Calculations on Co at the Si position in 4H-SiC (P6$_{3}$mc) (4H phase, 1×10²⁰ defects/cm³ on Si h sites, -2 charge state, spin moment 3 μ$_{B}$ each, excluding scattering by free carriers) with HSE06 (partly with r2SCAN force constants) + T-matrix and Boltzmann transport (remark: the same calculation in r2SCAN missed its lab check on dopants that give free carriers; the defect's scattering is probably a little low; leaves out scattering by the defect's spin or reorientation; from a small supercell, whose images affect the defect strongly) yield a mode-averaged phonon-defect scattering rate at ν = 2 THz of 0.19 ns⁻¹, a mode-averaged phonon-defect scattering rate at ν = 3 THz of 1.4 ns⁻¹, a mode-averaged phonon-defect scattering rate at ν = 4 THz of 8.1 ns⁻¹, a mode-averaged phonon-defect scattering rate at ν = 6 THz of 330 ns⁻¹, a mode-averaged phonon-defect scattering rate at ν = 8 THz of 94 ns⁻¹ and a mode-averaged phonon-defect scattering rate at ν = 12 THz of 90 ns⁻¹.

With r2SCAN + T-matrix and Boltzmann transport, we obtain for the O vacancy in zincite (ZnO) (+2 charge state, 1 × 10²⁰ defects per cm³, excluding phonon scattering by free carriers) (remark: this method missed its lab check on dopants that give free carriers; the defect's scattering is probably a little low; the longest shear waves are probably too slow; a lower structure may have been missed; this charge state may not be the stable one) a mode-averaged phonon-defect scattering rate at ν = 0.5 THz of 0.13 ns⁻¹ and a mode-averaged phonon-defect scattering rate at ν = 1 THz of 1.8 ns⁻¹.

Calculations on an interstitial Mn atom in diamond (C) (+1 charge state, 1 × 10²⁰ defects per cm³, excluding phonon scattering by free carriers) with r2SCAN + T-matrix and Boltzmann transport (remark: this method missed its lab check on dopants that give free carriers; rough, as a distortion around the defect is nearly unstable) yield a mode-averaged phonon-defect scattering rate at ν = 4 THz of 23 ns⁻¹, a mode-averaged phonon-defect scattering rate at ν = 6 THz of 860 ns⁻¹, a mode-averaged phonon-defect scattering rate at ν = 8 THz of 290 ns⁻¹, a mode-averaged phonon-defect scattering rate at ν = 12 THz of 230 ns⁻¹, a mode-averaged phonon-defect scattering rate at ν = 16 THz of 210 ns⁻¹ and a mode-averaged phonon-defect scattering rate at ν = 24 THz of 190 ns⁻¹.

Calculations on Si at the N position in c-BN (-1 charge state, 1 × 10²⁰ defects per cm³, excluding phonon scattering by free carriers) with r2SCAN + T-matrix and Boltzmann transport (remark: this method missed its lab check on dopants that give free carriers; the defect's scattering is probably a little low) yield a mode-averaged phonon-defect scattering rate at ν = 3 THz of 0.070 ns⁻¹, a mode-averaged phonon-defect scattering rate at ν = 4 THz of 0.23 ns⁻¹, a mode-averaged phonon-defect scattering rate at ν = 6 THz of 1.4 ns⁻¹, a mode-averaged phonon-defect scattering rate at ν = 8 THz of 6.1 ns⁻¹, a mode-averaged phonon-defect scattering rate at ν = 12 THz of 130 ns⁻¹ and a mode-averaged phonon-defect scattering rate at ν = 16 THz of 150 ns⁻¹.